formula & symmetry & system & experiment & functional & remark & result \\
\hline
Cd1 O2 Sn1 (0 0 1) & P2$_1$/m & film 15.3 angstroms in thickness & - & DFT-PBEsol & - & calculated lowest direct bandgap 1.189 eV \\
Ba3LaSn2O9 & P-3m1 & neutral La-on-Ba antisite (site 2 of 2), 30-atom cell & - & HISS & - & density of electronic states g(E) within roughly 0.4 eV on either side of the Fermi level 0.499 states/eV per atom \\
Ca1 Cr2 Se4 & P2/m & titanium dopant on a chromium site (site 2 of 2), 1 of 8 replaced & - & evGW0@r2SCAN & doubtful & calculated max. energy gap near E$_F$ 1.020 eV; calculated occupied-unoccupied gap 1.020 eV \\
Hf4 S3 Se5 & Pm & - & - & PET-OMat-S+D3(BJ) (machine-learned potential) & - & Hill shear modulus 23.73 GPa; E$_{VRH}$ 58.83 GPa; mixing energy relative to HfS$_2$ and HfSe$_2$ in the R-3m structure 3.508 meV/atom; ν$_{VRH}$ 0.240 \\
Ta2Mo5 & R-3m & (0001) surface, 19.3 Å film & - & v2-sregTM & - & density of electronic states g(E) within roughly 0.2 eV on either side of the Fermi level 0.607 states/eV per atom \\
Bi3 In4 Sb1 & I4mm & - & - & DFT-PBEsol & - & density of electronic states g(E) within roughly 0.4 eV on either side of the Fermi level 0.344 states/eV per atom; mixing energy relative to InBi and InSb in the P4/nmm structure 1.967 meV/atom \\
barium monoaluminate (BaAl$_2$O$_4$) & P6$_3$22 & phosphorus dopant on an oxygen site (5-fold site), 1 of 24 replaced & undoped BaAl2O4 (P63): band gap = 5.8 eV (approximate) & AM05 & - & calculated max. energy gap near E$_F$ 2.933 eV \\
As2 Ba2 Mg1 & Ibam & selenium dopant on an arsenic site, 1 of 12 replaced & - & DFT-r2SCAN & - & unit cell dimension a 7.164 angstrom; cell parameter along the b axis 13.46 angstrom; unit-cell edge length c 6.643 angstrom; mean dopant-site bond length (CN = 2) 2.749 angstrom; ΔV$_{atom}$/V$_{atom}$ -0.385 % \\